| Formula | Space group | Case | Functional | Result | experiment |
|---|---|---|---|---|---|
| Hf3P4 | I-43d | - | r2SCAN+rVV10 | net magnetic moment 0.0 μB per atom | - |
| elemental gallium | Cmcm | non-spin-polarized | DFT (r2SCAN) | density 6.38 g/cm³; cohesive energy 2.76 eV/atom; states at Fermi level 0.308 per eV per atom | Ga (Cmce): cohesive energy = 2.82 eV per atom (heat of atomization); Ga (α, Cmce): density = 5.9 g/cm³ |
| HfCoNi4 | F-43m | - | DFT (r2SCAN) | volume 12 Å³ per atom | - |
| VB2O4 | Cc | - | r2SCAN+U | density 3.42 g/cm³; energy above competing phases 86 meV/atom | - |
| IrAlH6 | P312 | - | hybrid DFT (HSE06) | calculated least direct gap 5.06 eV; calculated band gap with spin-orbit coupling 3.83 eV | - |
| TiCrB2 | Pmc2_1 | - | DFT (r2SCAN) | shear modulus 224 GPa; Young's modulus 522 GPa | - |
| Sc2ZrTaN5 | Cmcm | - | DFT (r2SCAN) | net magnetic moment 0.0 μB per atom | - |
| Ag2HfSiO5 | P2_1/c | - | r2SCAN+rVV10 | calculated least direct gap 1.82 eV | - |
| Nb2VO6 | Pbcn | - | r2SCAN+U | formation energy -2.9 eV per atom | - |
| LiMgP | P6_3mc | - | DFT (r2SCAN) | volume 18 Å³ per atom | - |
| HfTi2C3 | Immm | - | DFT (r2SCAN) | net magnetic moment 0.0 μB per atom | - |
| Mg5Mn3O8 | R-3m | u: 6.6, double counting: following, bands: pbesol, kelvin: 600 | PBEsol+DMFT at 600 K with U = 6.6 eV | magnetic ions' share of the states at the poorer edge of the gap by DMFT, taken as 0 if there is no gap or a wide band sets it 0.00 % | - |
| Cs2LiGaI6 | Imm2 | - | r2SCAN+rVV10 | volume 43 Å³ per atom | - |
| Zn2In2Se5 | C2 | - | r2SCAN+rVV10 | density 5.38 g/cm³; energy above competing phases 16 meV/atom; cohesive energy 3.20 eV/atom | - |
| La2Sc3Ni5 | Pmmn | - | DFT (r2SCAN) | density 6.22 g/cm³; energy above competing phases 66 meV/atom; cohesive energy 4.65 eV/atom; states at Fermi level 0.79 per eV per atom | - |
| LaMoN3 | P31c | - | DD-RSH-CAM with spin-orbit coupling | calculated excess of the least direct gap over the band gap by DD-RSH-CAM 0.12 eV | - |